Computed values

| compound | space group | method | result |
|---|---|---|---|
| Ca4HgCdPb2 | R-3m | DFT (r2SCAN) | Hg 5d orbital occupancy per atom 10; DOS-weighted average of E − E<sub>F</sub> over occupied Hg 5d states -7.86 eV; Cd 4d orbital occupancy per atom 10; DOS-weighted average of E − E<sub>F</sub> over occupied Cd 4d states -9.40 eV; Pb 6s orbital occupancy per atom 1.8; DOS-weighted average of E − E<sub>F</sub> over occupied Pb 6s states -8.86 eV |
| Pb<sub>2</sub>Cl<sub>3</sub>F | C2/m | r²SCAN+rVV10 | Pb 6s orbital occupancy per atom 2.0; normalized first moment of the occupied Pb 6s projected density of states about the VBM -5.57 eV; Pb 6p orbital occupancy per atom 0.9; normalized first moment of the occupied Pb 6p projected density of states about the VBM -2.73 eV; Cl 3p orbital occupancy per atom 5.4; normalized first moment of the occupied Cl 3p projected density of states about the VBM -1.63 eV |
| ZnCoO<sub>3</sub> | P-1 | r²SCAN+U | Zn 3d orbital occupancy per atom 9.9; normalized first moment of the occupied Zn 3d projected density of states about the VBM -4.73 eV; Co 3d orbital occupancy per atom 6.9; normalized first moment of the occupied Co 3d projected density of states about the VBM -3.49 eV; O 2p orbital occupancy per atom 5.0; normalized first moment of the occupied O 2p projected density of states about the VBM -3.27 eV |
| Mg<sub>4</sub>In<sub>5</sub>Sn | P4/mmm | DFT (r2SCAN) | In 5s orbital occupancy per atom 1.4; DOS-weighted average of E − E<sub>F</sub> over occupied In 5s states -5.25 eV; In 5p orbital occupancy per atom 2.5; DOS-weighted average of E − E<sub>F</sub> over occupied In 5p states -3.13 eV; Sn 5s orbital occupancy per atom 1.7; DOS-weighted average of E − E<sub>F</sub> over occupied Sn 5s states -6.35 eV |
| SrCa<sub>3</sub>Ni | Pm-3m | DFT (r2SCAN) | Ni 3d orbital occupancy per atom 9.2; DOS-weighted average of E − E<sub>F</sub> over occupied Ni 3d states -1.49 eV |
| K<sub>2</sub>HfBr<sub>6</sub> | P2<sub>1</sub>/c | r²SCAN+rVV10 | K 3p orbital occupancy per atom 6.0; normalized first moment of the occupied K 3p projected density of states about the VBM -11.80 eV; Hf 5d orbital occupancy per atom 2.5; Br 4p orbital occupancy per atom 5.5; normalized first moment of the occupied Br 4p projected density of states about the VBM -1.24 eV |
| La2IrAgC | P4/mmm | DFT (r2SCAN) | La 5d orbital occupancy per atom 2.1; DOS-weighted average of E − E<sub>F</sub> over occupied La 5d states -2.44 eV; La 4f orbital occupancy per atom 0.2; DOS-weighted average of E − E<sub>F</sub> over occupied La 4f states -2.18 eV; Ir 5d orbital occupancy per atom 7.6; DOS-weighted average of E − E<sub>F</sub> over occupied Ir 5d states -3.13 eV |
| Au<sub>2</sub>ZrAl | Fm-3m | DFT (r2SCAN) | Au 5d orbital occupancy per atom 9.5; DOS-weighted average of E − E<sub>F</sub> over occupied Au 5d states -5.70 eV; Zr 4d orbital occupancy per atom 3.2; DOS-weighted average of E − E<sub>F</sub> over occupied Zr 4d states -3.29 eV; Al 3p orbital occupancy per atom 2.6; DOS-weighted average of E − E<sub>F</sub> over occupied Al 3p states -3.92 eV |
| W<sub>5</sub>Al | Cmmm | DFT (r2SCAN) | W 5d orbital occupancy per atom 5.0; DOS-weighted average of E − E<sub>F</sub> over occupied W 5d states -2.80 eV; Al 3p orbital occupancy per atom 2.4; DOS-weighted average of E − E<sub>F</sub> over occupied Al 3p states -3.61 eV |
| Sc<sub>5</sub>MgRh<sub>4</sub> | P4/mmm | DFT (r2SCAN) | Sc 3d orbital occupancy per atom 1.8; DOS-weighted average of E − E<sub>F</sub> over occupied Sc 3d states -2.47 eV; Rh 4d orbital occupancy per atom 8.4; DOS-weighted average of E − E<sub>F</sub> over occupied Rh 4d states -3.02 eV |
| C<sub>36</sub>H<sub>30</sub>I<sub>2</sub>P<sub>2</sub>Pd | P-1 | r²SCAN+rVV10 | Pd 4d orbital occupancy per atom 9.2; normalized first moment of the occupied Pd 4d projected density of states about the VBM -2.08 eV; C 2p orbital occupancy per atom 3.1; P 3p orbital occupancy per atom 2.8; H 1s orbital occupancy per atom 0.7; normalized first moment of the occupied H 1s projected density of states about the VBM -6.00 eV |
| CrV<sub>3</sub>(PO<sub>4</sub>)<sub>6</sub> | R3 | r²SCAN+U | Cr 3d orbital occupancy per atom 4.0; normalized first moment of the occupied Cr 3d projected density of states about the VBM -2.06 eV; V 3d orbital occupancy per atom 2.8; normalized first moment of the occupied V 3d projected density of states about the VBM -5.03 eV; P 3p orbital occupancy per atom 1.0; normalized first moment of the occupied P 3p projected density of states about the VBM -5.89 eV |
| CoP<sub>2</sub>O<sub>6</sub> | C2/c | r²SCAN+U | Co 3d orbital occupancy per atom 7.1; normalized first moment of the occupied Co 3d projected density of states about the VBM -2.23 eV; P 3p orbital occupancy per atom 1.1; normalized first moment of the occupied P 3p projected density of states about the VBM -6.64 eV; O 2p orbital occupancy per atom 5.0; normalized first moment of the occupied O 2p projected density of states about the VBM -4.02 eV |
| monoclinic Ca2O6PbPt | P2_1/c, no. 14 | DFT (r2SCAN) | Pb 6s orbital occupancy per atom 1.0; normalized first moment of the occupied Pb 6s projected density of states about the VBM -7.92 eV; Pb 6p orbital occupancy per atom 0.9; normalized first moment of the occupied Pb 6p projected density of states about the VBM -4.56 eV; Pt 5d orbital occupancy per atom 7.6; normalized first moment of the occupied Pt 5d projected density of states about the VBM -3.74 eV |
| UNi<sub>4</sub>In | F-43m | DFT (r2SCAN) | In 5s orbital occupancy per atom 1.1; DOS-weighted average of E − E<sub>F</sub> over occupied In 5s states -6.27 eV; In 5p orbital occupancy per atom 2.1; DOS-weighted average of E − E<sub>F</sub> over occupied In 5p states -3.49 eV |
| C<sub>17</sub>H<sub>13</sub>BrClNO | P-1 | r²SCAN+rVV10 | C 2p orbital occupancy per atom 2.7; normalized first moment of the occupied C 2p projected density of states about the VBM -5.35 eV; H 1s orbital occupancy per atom 0.6; normalized first moment of the occupied H 1s projected density of states about the VBM -6.57 eV; O 2p orbital occupancy per atom 4.7; normalized first moment of the occupied O 2p projected density of states about the VBM -5.05 eV |